Simulation summary

Within HSE, (NH4)2NaRh(NO2)6 [Fm-3] is found to have an electronic contribution to the dielectric constant of 2.83, an optical index n of 1.68, a refractive index anisotropy (Δn) of 0.000, a reflectance R (hν < E_g) of 0.065 and an electronic part of the polarisability (α_el) of 26.2 Å³ per formula unit. As measured, (NH4)2NaRh(NO2)6 (Fm-3) has a refractive index of 1.68.
Within HSE, double perovskite Ba2ZnMoO6 is found to have an electronic contribution to the dielectric constant of 4.63, an optical index n of 2.15, a refractive index anisotropy (Δn) of 0.000, a reflectance R (hν < E_g) of 0.133 and an electronic part of the polarisability (α_el) of 17.4 Å³ per formula unit.
Within HSE, SnGeTe2 [R3m] is found to have an electronic contribution to the dielectric constant of 17.9, an optical index n of 4.23, a refractive index anisotropy (Δn) of 0.135, a reflectance R (hν < E_g) of 0.382 and an electronic part of the polarisability (α_el) of 25.3 Å³ per formula unit.
Within r²SCAN, SrCa2SbN [P4/mmm] is found to have an electronic contribution to the dielectric constant of 8.69, a lattice contribution to the static dielectric constant of 18.7, an optical index n of 2.95, a refractive index anisotropy (Δn) of 0.124, a reflectance R (hν < E_g) of 0.243 and an electronic part of the polarisability (α_el) of 21.1 Å³ per formula unit.
Within r²SCAN+U and HSE06, CrSbO5 [C2/c] is found to have an electronic contribution to the dielectric constant of 4.08, a lattice contribution to the static dielectric constant of 8.22, an optical index n of 2.02, a refractive index anisotropy (Δn) of 0.176, a reflectance R (hν < E_g) of 0.114 and an electronic part of the polarisability (α_el) of 11.7 Å³ per formula unit.
Cs2CdFe(CN)6 [Fm-3m] was studied in HSE, where its electronic contribution to the dielectric constant equals 2.69, its optical index n equals 1.64, its refractive index anisotropy (Δn) equals 0.000, its reflectance R (hν < E_g) equals 0.059 and its electronic part of the polarisability (α_el) equals 26.5 Å³ per formula unit.
Within r²SCAN and HSE06, Co2CrS4 [Imma] is found to have an electronic contribution to the dielectric constant of 9.65, a lattice contribution to the static dielectric constant of 2.17, an optical index n of 3.11, a refractive index anisotropy (Δn) of 0.145, a reflectance R (hν < E_g) of 0.263 and an electronic part of the polarisability (α_el) of 20.2 Å³ per formula unit.
Within HSE, BaMn2(PO4)2 [R-3] is found to have an electronic contribution to the dielectric constant of 3.01, an optical index n of 1.74, a refractive index anisotropy (Δn) of 0.034, a reflectance R (hν < E_g) of 0.072 and an electronic part of the polarisability (α_el) of 15.8 Å³ per formula unit.
Within r²SCAN and HSE06, CuGa2O(SeO3)3 [Pmna] (remark: has imaginary modes) is found to have an electronic contribution to the dielectric constant of 3.41, a lattice contribution to the static dielectric constant of 6.87, an optical index n of 1.85, a refractive index anisotropy (Δn) of 0.120, a reflectance R (hν < E_g) of 0.088 and an electronic part of the polarisability (α_el) of 22.5 Å³ per formula unit.
Li2TaNbO6 [R3] was studied in HSE, where its electronic contribution to the dielectric constant equals 4.48, its optical index n equals 2.12, its refractive index anisotropy (Δn) equals 0.025, its reflectance R (hν < E_g) equals 0.128 and its electronic part of the polarisability (α_el) equals 13.5 Å³ per formula unit.
SbF4 [P2_1/c] was studied in HSE, where its electronic contribution to the dielectric constant equals 2.35, its optical index n equals 1.53, its refractive index anisotropy (Δn) equals 0.078, its reflectance R (hν < E_g) equals 0.044 and its electronic part of the polarisability (α_el) equals 5.59 Å³ per formula unit.
ZnNi9O10 [P-1] was studied in HSE, where its electronic contribution to the dielectric constant equals 5.01, its optical index n equals 2.24, its refractive index anisotropy (Δn) equals 0.005, its reflectance R (hν < E_g) equals 0.146 and its electronic part of the polarisability (α_el) equals 25.2 Å³ per formula unit.
Mn(PO4)F [P-1] was studied in r²SCAN+U and HSE06, where its electronic contribution to the dielectric constant equals 4.34, its lattice contribution to the static dielectric constant equals 6.44, its optical index n equals 2.08, its refractive index anisotropy (Δn) equals 0.271, its reflectance R (hν < E_g) equals 0.124 and its electronic part of the polarisability (α_el) equals 9.82 Å³ per formula unit.
Within r²SCAN, LaScMoO6 [P312] is found to have an electronic contribution to the dielectric constant of 4.76, a lattice contribution to the static dielectric constant of 39.1, an optical index n of 2.18, a refractive index anisotropy (Δn) of 0.150, a reflectance R (hν < E_g) of 0.138 and an electronic part of the polarisability (α_el) of 16.5 Å³ per formula unit.
SrCrSi4O10 [P4/ncc] was studied in HSE, where its electronic contribution to the dielectric constant equals 2.57, its optical index n equals 1.60, its refractive index anisotropy (Δn) equals 0.013, its reflectance R (hν < E_g) equals 0.054 and its electronic part of the polarisability (α_el) equals 17.8 Å³ per formula unit.
Within r²SCAN, Sr3Cu2Sc2O5Se2 [I4/mmm] is found to have an electronic contribution to the dielectric constant of 5.39, an optical index n of 2.32, a refractive index anisotropy (Δn) of 0.126, a reflectance R (hν < E_g) of 0.158, an electronic part of the polarisability (α_el) of 31.8 Å³ per formula unit and an ω_LO,max of 812 cm⁻¹.